Computed values

aluminum chloride AlCl3 [I4132, no. 214] by HSE06 → theoretical bandgap 6.51 eV
Al8SiSb6Te [F-43m, no. 216] by r2SCAN → modulus of rigidity (G) 32.6 GPa, modulus of elasticity 81.7 GPa
silver germanide Ag3Ge [Pmmn, no. 59], start: r²SCAN by G0W0 from r²SCAN → G0W0 quasiparticle lifetime of electrons 2 eV above the Fermi level 12.9 fs, G₀W₀ IMFP for 2 eV electrons 10.3 nm, G0W0 quasiparticle lifetime of holes 2 eV below the Fermi level 11.4 fs, hole IMFP at 2 eV (G0W0) 7.8 nm, G₀W₀ IMFP for 5 eV electrons 2.5 nm
scandium tin sulfide Sc2SnS4 [Pnma, no. 62], (100) slab by r2SCAN → valence band maximum below the vacuum level 5.44 eV
lithium ruthenium oxide LiRuO3 [R3c, no. 161] by HSE06, on the structure from r²SCAN → ε_inf 11.72
KCuMgSiS4 [Pc, no. 7], (21-1) slab by r2SCAN → surface formation energy 0.36 J/m²
HgAsP [Pna21, no. 33] by r²SCAN+rVV10 → crystal density 6.88 g/cm3, E_hull (compound itself excluded from the hull) 41 meV atom⁻¹, cohesive energy E_c 2.41 eV per atom
Ge2SeS [P21/m, no. 11], carriers: electrons by HSE06 → HSE06 electron effective mass along the lightest direction 0.08 m_e, HSE06 electron effective mass along the heaviest direction 1.74 m_e, assured HSE06 electron DOS effective mass 0.23 m_e, HSE06 Fermi surface complexity factor for electrons 2.3, assured Fermi surface complexity factor for electrons from HSE06 2.3, smallest HSE06-calculated vertical energy difference between the electron band and the next band near the CB edge 0.00 eV
cesium rubidium manganese oxide Cs2Rb4Mn2O5 [P42/mnm, no. 136] by r²SCAN+U → net magnetic moment μ 0.00 μ_B/atom
molybdenum aluminum silicide MoAlSi [P3112, no. 151] by r2SCAN → crystal density 5.89 g/cm3, E_hull (compound itself excluded from the hull) 17 meV atom⁻¹, electronic density of states at the Fermi level N(E_F) 0.55 per eV per atom
intermetallic Lu2RhIr [Fm-3m, no. 225] by LDA → cell volume per atom 17.6 Å3/atom
GeSe2 [Fdd2] by r²SCAN+rVV10 → crystal density 4.38 g/cm3, E_hull (compound itself excluded from the hull) 11 meV atom⁻¹, cohesive energy E_c 3.44 eV per atom; vs experimental value: GeSe2 (layered, α-GeS2 type, P21/c): density = 4.39 g/cm³; GeSe2 (phase not stated): cohesive energy = 3.14 eV per atom (heats of formation)